Computed values

Task: estimate the LDA+U result for CuAl2AsSe2 [I-4m2, #119].
Answer: single-crystal elastic constant C13 60.63 GPa, single-crystal elastic constant C33 103.8 GPa, single-crystal elastic constant C44 43.08 GPa, isotropic Poisson ratio (VRH) 0.309, vL (polycrystal) 5.137 km s⁻¹ and transverse sound velocity vt of the polycrystalline aggregate 2.701 km s⁻¹

Q: What does PBEsol give for ordered RbBr0.2I0.8 [I4/mmm, #139]?
A: The single-crystal elastic constant C13 is 3.06 GPa, the single-crystal elastic constant C33 is 28.25 GPa, the single-crystal elastic constant C44 is 2.96 GPa, the isotropic Poisson ratio (VRH) is 0.291, the vL (polycrystal) is 2.285 km s⁻¹ and the transverse sound velocity vt of the polycrystalline aggregate is 1.240 km s⁻¹.

Task: estimate the LDA result for RbMg4P2As [P4/mmm].
Answer: single-crystal elastic constant C13 11.54 GPa, single-crystal elastic constant C33 46.68 GPa, single-crystal elastic constant C44 5.86 GPa and isotropic Poisson ratio (VRH) 0.280

Q: What does PBEsol give for KAsTe2 [R3m, #160]?
A: The single-crystal elastic constant C13 is 20.07 GPa, the single-crystal elastic constant C33 is 55.89 GPa, the single-crystal elastic constant C44 is 17.81 GPa, the isotropic Poisson ratio (VRH) is 0.266, the vL (polycrystal) is 3.398 km s⁻¹ and the transverse sound velocity vt of the polycrystalline aggregate is 1.919 km s⁻¹.